DFT results

r²SCAN gives the (101) surface of YRuB₂ (Pnma) a WF of 2.43 eV.

r²SCAN gives the (001) surface of GdSn (Cmcm) a WF of 3.57 eV.

GGA-PBEsol gives the (213) surface of CaCu₂Si₂ (I4/mmm) a WF of 3.93 eV.

r²SCAN+D4 gives the (001) surface of W2O3I4 (C2/m) a WF of 4.81 eV.

r²SCAN gives the (211) surface of cubic perovskite SrNbO₃ (Pm3̄m) a WF of 2.93 eV.

Experimentally, Y5Si3 (P63/mcm) has a work function of 3.5 eV. r²SCAN predicts that the (112̄2) surface of Mn5Si3-type Y₅Si₃ has a WF of 3.21 eV.

r²SCAN+rVV10 predicts that the (116) surface of MnSn₄ (I4/mmm) has a WF of 4.24 eV.

r²SCAN+rVV10 gives the (001) surface of HfCu (P4/nmm) a WF of 4.52 eV.

r²SCAN predicts that the (112) surface of SrMgSn (Pnma) has a WF of 3.37 eV.

r²SCAN+rVV10 predicts that the (0001) surface of Ti₅Sn₃ (P6₃/mcm) has a WF of 3.61 eV.

r²SCAN predicts that the (111) surface of ThSc₄ (Cmmm) has a WF of 3.48 eV.

r²SCAN predicts that the (101̄1) surface of V₂AlB₆ (P6/mmm) has a WF of 4.70 eV.

r²SCAN+rVV10 predicts that the (112̄0) surface of Ho₂FeAl₃ (R3̄m) has a WF of 3.99 eV.

r²SCAN gives the (011̄5) surface of Sc₄SiTe₃ (R3̄m) a WF of 3.78 eV.

r²SCAN predicts that the (110) surface of HfNi₂Si₃ (I4/mmm) (non-spin-polarized) has a WF of 4.44 eV.

r²SCAN gives the (100) surface of Rb₂LaNb₂O₇ (Cmcm) a WF of 1.70 eV.

GGA-PBEsol gives the (112) surface of SrCaTl (Pnma) a WF of 2.97 eV.

r²SCAN gives the (100) surface of NiPdSn₄ (P4/mmm) (non-spin-polarized) a WF of 4.44 eV.

r²SCAN predicts that the (013̄) surface of Hg₄In₃ (P1̄) has a WF of 3.91 eV.

r²SCAN gives the (151) surface of Ti4AgIn (Cmmm) a WF of 4.20 eV.

r²SCAN gives the (221) surface of Nb₄CoSi (P4/mcc) (non-spin-polarized) a WF of 4.09 eV.

r²SCAN+rVV10 gives the (121) surface of AgPd₃S₄ (P4₂/m) a WF of 5.61 eV.

r²SCAN predicts that the (107) surface of La₃Rh₄P₄ (Immm) has a WF of 3.45 eV.

r²SCAN gives the (303̄1) surface of NiRh₃ (P6₃/mmc) a WF of 4.90 eV.

r²SCAN predicts that the (110) surface of Hf₃InN (Pm3̄m) has a WF of 3.73 eV.

r²SCAN gives the (105) surface of CaNi₂Ge₂ (I4/mmm) (non-spin-polarized) a WF of 3.64 eV.

r²SCAN gives the (010) surface of Cu₂PSe₃ (Imm2) a WF of 4.76 eV.

r²SCAN gives the (101) surface of BaRhIn₃Sn (Pmma) a WF of 3.51 eV.

r²SCAN gives the (101) surface of Ta4Ir5 (I4/mmm) a WF of 4.50 eV.

r²SCAN+rVV10 gives the (150) surface of MgNiIn4 (Cmcm) (no spin) a WF of 4.18 eV.

r²SCAN+rVV10 predicts that the (011̄3) surface of La₃Sb₂S (P3̄m1) has a WF of 3.06 eV.

r²SCAN predicts that the (101) surface of YCu₂Si₂ (P4/nmm) has a WF of 3.29 eV.